First-principles data

DFT (r2SCAN) gives CaNi₄Sn₂ [I4/mcm] a density of states within about 0.4 eV of the Fermi energy of 0.650 states/eV per atom.
DFT-PBEsol predicts that B_{N} in manganese mononitride [I4/mmm] (substitution level 1/16) has a density of states within about 0.4 eV of the Fermi energy of 0.558 states/eV per atom, a spin polarisation of the electronic states near the Fermi level of -4.53 %, a total spin magnetic moment of the cell of 0.832 Bohr magnetons and a largest local spin magnetic moment μ_spin of 2.793 Bohr magnetons.
SOGGA predicts that K substituting for Ba (10-fold site) in BaIrO3 [C2/c] (1 in 6) has a density of states within about 0.4 eV of the Fermi energy of 0.627 states/eV per atom.
optB88-vdW gives RuBi₂ [Pnnm] a density of states within about 0.4 eV of the Fermi energy of 0.476 states/eV per atom.
DFT (r2SCAN) gives Hf substituting for Mo (site 2 of 2) in WMo4Rh5 [P4/mmm] (25% Hf) a density of states within about 0.4 eV of the Fermi energy of 0.651 states/eV per atom.
DFT-PBEsol predicts that P_{Ni}⁰ (site 1 of 3) in Ca₂Ni₄ZnP₃ [P-4m2] (30-atom host supercell) has a density of states within about 0.4 eV of the Fermi energy of 0.455 states/eV per atom.
optB88-vdW gives CsLiHgF₆ [P312] (remark: doubtful: the cells may differ in a second way, such as a distortion that only some of them made, so their differences needn't come from the stated change) a density of states within about 0.4 eV of the Fermi energy of 0.602 states/eV per atom.
DFT-PBEsol gives Ga substituting for Si (next to 4 Hf and 5 Pd) in HfPdSi [P21/m] (1 in 12) a density of states within about 0.4 eV of the Fermi energy of 0.310 states/eV per atom.
DFT (r2SCAN) gives Pd_{Bi}⁰ in Pd₅BiSe [P4/mmm] (28-atom host supercell) (remark: doubtful: the average over energy may be far from the value at the Fermi level itself, and can even change the other way) a density of states within about 0.4 eV of the Fermi energy of 0.649 states/eV per atom.
r²SCAN+D3(BJ)-ATM gives Sr2TiRuO6 [Fm-3m] (remark: doubtful) a density of states within about 0.4 eV of the Fermi energy of 0.230 states/eV per atom.
hybrid DFT (HSE06) predicts that Sᵢ⁰ in Zr₂S₃ [P-31c] (40-atom host supercell) has a density of states within about 0.4 eV of the Fermi energy of 0.326 states/eV per atom.
HSE12s gives Sc substituting for Nb (site 1 of 3) in Nb5Ru [C2/m] (1 in 20) a density of states within about 0.4 eV of the Fermi energy of 0.746 states/eV per atom.
DFT-PBEsol gives Hf_{Mo} in ordered W₀.₅Mo₀.₅Si [P4mm] (substitution level 1/8) a density of states within about 0.4 eV of the Fermi energy of 0.345 states/eV per atom.
DFT (r2SCAN) gives a neutral Pt vacancy (next to 6 Pt and 6 Rh) in Rh3Pt5 [I4/mmm] (32-atom cell) a density of states within about 0.4 eV of the Fermi energy of 1.474 states/eV per atom.
DFT-PBEsol gives Fe6CoNi5 [P4/mmm] a density of states within about 0.4 eV of the Fermi energy of 0.989 states/eV per atom, a spin polarisation of the electronic states near the Fermi level of -16.71 % and a largest local spin magnetic moment μ_spin of 2.598 Bohr magnetons.
hybrid DFT (HSE06) predicts that InNiSn [F-43m] has a density of states within about 0.4 eV of the Fermi energy of 0.289 states/eV per atom.
DFT (r2SCAN) gives Lu_{V} in rutile vanadium dioxide (substitution level 1/8) a density of states within about 0.4 eV of the Fermi energy of 0.369 states/eV per atom, a spin polarisation of the electronic states near the Fermi level of 99.25 %, a total spin magnetic moment of the cell of 6 Bohr magnetons and a largest local spin magnetic moment μ_spin of 0.939 Bohr magnetons.
hybrid DFT (HSE06) predicts that Teᵢ⁰ in Pd₂SbTe₃ [P-3] (36-atom host supercell) has a density of states within about 0.4 eV of the Fermi energy of 0.445 states/eV per atom.
DFT-PBEsol predicts that v_{Cu}⁰ (next to 5 Al, 6 Cu and 1 Ga) in Cu₇GaAl₄ [P-1] (24-atom host supercell) has a density of states within about 0.4 eV of the Fermi energy of 0.238 states/eV per atom.
DFT-PBEsol gives SbAsAg₂Se₄ [P2/m] a density of states within about 0.4 eV of the Fermi energy of 0.199 states/eV per atom and a ΔH_mix relative to SbAgSe₂ (R-3m) and AsAgSe₂ (R-3m) of 9.550 meV atom⁻¹.
r²SCAN+rVV10 predicts that Nb₂V₃Al [P6₃/mmc] has a density of states within about 0.4 eV of the Fermi energy of 1.024 states/eV per atom.
rev-vdW-DF2 predicts that PtAgCu6 [P4/mmm] has a density of states within about 0.4 eV of the Fermi energy of 0.291 states/eV per atom.
hybrid DFT (HSE06) gives Au substituting for Ge in PdNiGe [P4/nmm] (1 in 8) a density of states within about 0.4 eV of the Fermi energy of 0.238 states/eV per atom.
r²SCAN+D3(BJ) gives Y₈GeTe₃Se₃ [R-3m] a density of states within about 0.4 eV of the Fermi energy of 0.429 states/eV per atom.